{"formula": "arsenopyrite-type RhSb2", "xc": "r²SCAN", "formation energy [eV/atom]": -0.50}
{"formula": "Co4Zn", "sg": "I4/m", "xc": "r²SCAN", "density [g/cm³]": 8.89, "energy above competing phases [meV/atom]": 63, "cohesive energy [eV/atom]": 4.04, "states at Fermi level [per eV per atom]": 0.62}
{"formula": "cristobalite-type GeO2", "sg": "P41212, tetragonal", "xc": "DD-RSH-CAM with spin-orbit coupling", "calculated excess of the least direct gap over the band gap by DD-RSH-CAM [eV]": 0.00}
{"formula": "Y2PbO(211) slab", "sg": "I-42d, tetragonal", "xc": "r²SCAN", "surface energy [J/m2]": 0.70}
{"formula": "GeTe2", "sg": "I-42d, tetragonal", "xc": "HSE", "calculated least direct gap [eV]": 1.59}
{"formula": "CaBeO2", "sg": "P3121, trigonal", "xc": "HSE", "volume [Å³/atom]": 10.5}
{"formula": "BaBe2N2", "sg": "I4/mcm, tetragonal", "case": "neutral missing N atom", "xc": "r²SCAN+rVV10 with the RPA's correction", "energy of a vacancy of N with the RPA's correction [eV]": 3.93}
{"formula": "V12IrGe3", "sg": "Pmmm", "xc": "r²SCAN, for its lowest face", "surface energy [J/m²]": 2.48, "work function [eV]": 3.97}
{"formula": "Cs3Mo2N5", "sg": "I41, tetragonal", "xc": "r²SCAN", "bulk modulus [GPa]": 36}
{"formula": "Li5NiNb6O18", "sg": "P3, trigonal", "xc": "r²SCAN", "bulk modulus [GPa]": 130}
{"formula": "Nb2CS MAX phase", "sg": "P63/mmc", "xc": "r²SCAN+rVV10", "magnetic moment [μB/atom]": 0.00}
{"formula": "ScZr3N4", "sg": "Pm-3m", "xc": "r²SCAN+rVV10", "shear modulus [GPa]": 175, "Young's modulus [GPa]": 427}